First-principles data

crystal	symmetry	case	functional	remark	result
orthorhombic ordered Hf0.5Zr0.25Ti0.25N	Pmmm, No. 47	-	PBEsol	-	a-axis lattice constant 3.141 Å; cell length b 4.456 Å; unit cell dimension c 6.285 Å
rhombohedral W4Cr intermetallic	R-3m, No. 166	(0001) face, 9.0 Å thick	PBE	-	work function 4.15 eV
trigonal ordered W0.25Mo0.75S1.5Se0.5	P3m1, No. 156	V_S× center (site 4 of 6), calculated in a cell of 36 atoms	PBE+D3(BJ)	-	average outward displacement of the defect's nearest neighbors -0.005 Å; maximum host-atom displacement 0.082 Å
wurtzite magnesium selenide (10-10) surface	P63mc, No. 186	14.6 Å thick	LDA	doubtful: it includes the strain energy of another functional's geometry	surface energy σ 0.57 J/m²